DFT (r2SCAN) gives an O atom (bonded to 1 In and 2 Ga; 2.44 Å from the defect) at an O vacancy holding one H (charge -1; as H on metal; the missing O was bonded to 1 In, 1 Ga and 1 Zn; nearest metals Zn at 1.5 Å, Ga at 2.0 Å, In at 2.8 Å, In at 3.2 Å and Ga at 3.3 Å) in a-InGaZnO₄ (cooling rate 270 K/ps) (remark: not checked against measurements; a learned potential made the glass; it may ionize in a larger cell; metals trap two of the electrons, and in HSE06 such forms are almost never as stable as charge +1; without the cell's charged background, about 0.2 eV higher per unit of positive charge; with the core hole its sign may differ) an initial-state O 1s core-level binding energy shift relative to the O average in the defect-free film of -0.27 eV and an O 1s BE shift (initial state only, same atom, defective minus pristine) of 0.18 eV.